Simulation summary

Formula & Space group & Case & Theory & Remark & Result \\
\hline
BeZn$_2$SeTe$_2$ & P6$_3$mc & - & r²SCAN+D3(BJ)-ATM & - & average electron effective mass 0.17 m_0 \\
V$_2$Co & I4/mcm & - & DFT-r2SCAN & - & calculated bandgap energy 0.00 eV \\
BaLaCuSe3 & Cmcm & - & DFT-HSE06 & - & cell volume per atom 28.2 Å^3/atom \\
CsZnAs & P-6m2 & - & DFT-PBEsol & - & cell volume per atom 29.6 Å^3/atom \\
TiP-type hafnium monophosphide & P6$_3$/mmc & - & SCAN & - & cell volume per atom 17.7 Å^3/atom \\
AgLiTe & Pnma & - & DFT-PBEsol & doubtful & harmonic average of the effective mass of holes over crystal directions 0.372 m_0 \\
ZrMo$_4$ & R$\bar{3}$m & - & DFT-HSE06 & - & near-Fermi-level density of states (DOS, window half-width ≈ 0.2 eV) 0.412 states/eV per atom \\
MgZnCdSeTe$_2$ & C2 & - & DFT-PBEsol & - & formation energy from the elements -0.62 eV atom⁻¹ \\
K$_3$Na$_6$As$_2$P & Immm & -3% biaxial strain in the (010) plane & PET-OMat-S (machine-learned potential) & without LO-TO splitting & highest optical phonon frequency at Γ 202 cm^-1 \\
CdAlGaSe$_3$Te & P1 & - & DFT-HSE06 & - & calculated bandgap energy 2.52 eV \\
HfMoSi$_2$C$_4$ & P3m1 & +1% biaxial strain in the (0001) plane & HSE03 & - & energy difference ΔE with respect to the unstrained lattice 3.148 meV per atom; average in-plane stress (σ$_{xx}$ + σ$_{yy}$)/2 (tensile > 0) 4.046 GPa \\
LiGaGe-type lithium zinc antimonide & - & - & DFT-r2SCAN & - & cell volume per atom 20.2 Å^3/atom \\